First-principles data

With r²SCAN+rVV10, we obtain for layered hexagonal (held flat) Ga0.75Sc0.25N with Al on 25% of the cation sites (stress-free, one quasi-random Ga24Sc12Al12N48 cell) a mean net Bader charge of Ga of 1.68 e, a mean net Bader charge of Al of 2.51 e, a mean net Bader charge of Sc of 1.89 e and a mean net Bader charge of N of -1.94 e.
Calculations on Ca/Hf co-substituted GaN in the layered hexagonal phase, kept flat, with cation-site fractions of 16.7% and 16.7%, respectively (fully relaxed Ga32Ca8Hf8N48 supercell, one special quasi-random structure) with r²SCAN+rVV10 yield a mean net Bader charge of Ga of 1.65 e, a mean net Bader charge of Ca of 1.43 e, a mean net Bader charge of Hf of 2.36 e and a mean net Bader charge of N of -1.73 e.
With r²SCAN+rVV10, we obtain for sphalerite-structure GaN:(Ca,Hf) with 4.17 at.% Ca and 4.17 at.% Hf relative to all cations (fully relaxed Ga44Ca2Hf2N48 supercell, one special quasi-random structure) a mean net Bader charge of Ga of 1.64 e, a mean net Bader charge of Hf of 2.32 e, a mean net Bader charge of Ca of 1.43 e and a mean net Bader charge of N of -1.66 e.
Calculations on wurtzite Ga0.75Sc0.25N with La on 8.33% of the cation sites (stress-free, one quasi-random Ga32Sc12La4N48 cell) with r²SCAN+rVV10 yield a mean net Bader charge of Ga of 1.63 e, a mean net Bader charge of La of 1.83 e, a mean net Bader charge of Sc of 1.89 e and a mean net Bader charge of N of -1.71 e.
Calculations on Li and Nb co-doped wurtzite GaN (8.33% and 8.33% of cation sites, respectively) (fully relaxed Ga40Li4Nb4N48 supercell, one special quasi-random structure) with r²SCAN+rVV10 yield a mean net Bader charge of Ga of 1.66 e, a mean net Bader charge of Li of 0.88 e, a mean net Bader charge of Nb of 2.37 e and a mean net Bader charge of N of -1.65 e.
Calculations on Mg/Si co-substituted GaN in the layered hexagonal phase, kept flat, with cation-site fractions of 4.17% and 4.17%, respectively (fully relaxed Ga44Mg2Si2N48 supercell, one special quasi-random structure) with r²SCAN+rVV10 yield a mean net Bader charge of Ga of 1.71 e, a mean net Bader charge of Mg of 1.71 e, a mean net Bader charge of Si of 3.12 e and a mean net Bader charge of N of -1.76 e.
Calculations on wurtzite GaN with Mg on 8.33% of the cation sites and Ge on 8.33% of the cation sites (stress-free, one quasi-random Ga40Mg4Ge4N48 cell) with r²SCAN+rVV10 yield a mean net Bader charge of Ga of 1.66 e, a mean net Bader charge of Mg of 1.70 e, a mean net Bader charge of Ge of 2.06 e and a mean net Bader charge of N of -1.70 e.
With r²SCAN+rVV10, we obtain for Ca/Zr co-substituted GaN in the layered hexagonal phase, kept flat, with cation-site fractions of 12.5% and 12.5%, respectively (fully relaxed Ga36Ca6Zr6N48 supercell, one special quasi-random structure) a mean net Bader charge of Ga of 1.66 e, a mean net Bader charge of Zr of 2.32 e, a mean net Bader charge of Ca of 1.43 e and a mean net Bader charge of N of -1.71 e.